First-principles data

compound; space group; case; functional; remark; result
4H-SiC; P63mc; Si on C's site next to interstitial O, on the quasi-cubic site of C, net spin 1 μB at charge +1 and 0 μB at charge 0; DD-r2SCAN; "one charge is never the lowest (negative U); such values missed their lab check"; "vertical emission energy for radiative electron capture at charge state +1 1.34 eV; vertical excitation energy from the defect level to the CBM, initial charge state 0 2.94 eV; classical (Franck-Condon) emission energy for radiative hole capture at charge 0 0.56 eV; E_abs for hole photoemission to the valence band from q = +1 (vertical) 2.17 eV"
monoclinic hafnium(IV) oxide; -; v_O–C_O complex, 4-fold Hf-coordinated O site (mean distance 2.20 Å) and 3-fold Hf-coordinated O site (mean distance 2.08 Å), total magnetic moment 0 μB for q = 0 and 1 μB for q = -1; hybrid DFT (HSE06); "the host also self-traps holes; such energies were too low in their lab check"; "classical (Franck-Condon) emission energy for radiative hole capture at charge -1 3.46 eV; E_abs for hole photoemission to the valence band from q = 0 (vertical) 5.57 eV"
hexagonal La2O3; P-3m1; Sn on La's site, net spin 1 μB at charge 0 and 0 μB at charge -1; DD-r2SCAN; "one charge is never the lowest (negative U); the host also self-traps holes; such values missed their lab check"; "classical (Franck-Condon) emission energy for radiative hole capture at charge -1 1.93 eV; E_abs for hole photoemission to the valence band from q = 0 (vertical) 4.56 eV"
α-aluminum(III) oxide; R-3c; H_i–Zn_Al complex, spin-polarized, total moment 1 μB at charge state -1 and 0 μB at charge state -2; HISS; "one charge is never the lowest (negative U); the pair isn't bound at some charges; such values missed their lab check"; "vertical emission energy for radiative electron capture at charge state -1 1.24 eV; vertical excitation energy from the defect level to the CBM, initial charge state -2 5.76 eV; classical (Franck-Condon) emission energy for radiative hole capture at charge -2 3.69 eV; E_abs for hole photoemission to the valence band from q = -1 (vertical) 8.20 eV"
elemental silicon; -; F_i–Pt_Si complex, total spin moment of 0 μB in the +1 charge state and 1 μB in the 0 charge state, with a metastable structure in the +1 charge state; hybrid DFT (HSE06); such energies were too low in their lab check; "vertical emission energy for radiative electron capture at charge state +1 0.44 eV; vertical excitation energy from the defect level to the CBM, initial charge state 0 0.67 eV; classical (Franck-Condon) emission energy for radiative hole capture at charge 0 0.47 eV; E_abs for hole photoemission to the valence band from q = +1 (vertical) 0.71 eV"
aluminium nitride; -; v_N–v_Al complex, spin-polarized, total moment 0 μB at charge state +2 and 1 μB at charge state +1; DD-r2SCAN; "the spin is unsure; may be a broken-symmetry spin state; such values missed their lab check"; "vertical emission energy for radiative electron capture at charge state +2 4.06 eV; vertical excitation energy from the defect level to the CBM, initial charge state +1 5.67 eV; classical (Franck-Condon) emission energy for radiative hole capture at charge +1 0.98 eV; E_abs for hole photoemission to the valence band from q = +2 (vertical) 2.59 eV"
BN; F-43m; C on N's site, net spin 1 μB at charge 0 and 0 μB at charge -1; DD-r2SCAN; such values missed their lab check; "vertical emission energy for radiative electron capture at charge state 0 4.25 eV; E_abs for hole photoemission to the valence band from q = 0 (vertical) 2.43 eV"
rutile TiO2; P42/mnm; Ru on Ti's site, net spin 1 μB at charge -1 and 0 μB at charge -2; DFT (r2SCAN); "depends on the cell's size; the host also self-traps holes; such energies were too low in their lab check"; classical (Franck-Condon) emission energy for radiative hole capture at charge -2 1.46 eV